Formula & Symmetry & Case & Theory & Formation energy [eV/atom] & experiment \\
\hline
Sr2MnWO6 & C2/c & - & r²SCAN & -2.79 & - \\
Mn-Ag compound MnAg4 & P-3m1, #164 & - & r²SCAN & 0.04 & - \\
Na-Bi compound Na3Bi & P6_3/mmc, #194 & - & r2SCAN+rVV10 & -0.38 & formation enthalpy = -191 kJ/mol \\
P & I-43d, #220 & - & r2SCAN+rVV10 & 0.51 & P (red): formation enthalpy = -18.4 kJ/mol, or -0.191 eV/atom (298 K) \\
FeAsSe & Pmn21 & - & GGA-PBEsol & -0.37 & - \\
Zr3Ta5V16 & P3m1 & no spin & r²SCAN & -0.05 & - \\
potassium manganese iron arsenide K4Mn5Fe3As8 & C222, #21 & - & r²SCAN & -0.54 & - \\
gadolinium thorium antimonide GdTh2Sb3 & P6_3/mmc, #194 & - & r2SCAN+rVV10 & -1.15 & - \\
Zr3Be5Zn & P-62m & - & GGA-PBEsol & -0.18 & - \\
EuH2S2 & R-3m, #166 & - & r2SCAN+rVV10 & -0.92 & - \\
CaSO4 & P-43m, #215 & - & r²SCAN & -2.24 & CaSO4 (insoluble anhydrite, Cmcm): formation enthalpy = -1434.1 kJ/mol (298.15 K) \\
AcTe2S & Cmcm, #63 & - & rev-vdW-DF2 & -1.37 & - \\
Ce-Pt compound CePt2 & Fd-3m, #227 & - & GGA-PBE & -1.00 & - \\
H7P3O5Cl2 & P1 & - & r2SCAN+D4 & -1.04 & - \\
zirconium vanadium oxide ZrV2O7 & P6_3/mmc, #194 & - & r²SCAN & -2.89 & - \\
lithium copper sulfide Li5Cu9S9 & P3m1, #156 & - & r²SCAN & -0.65 & - \\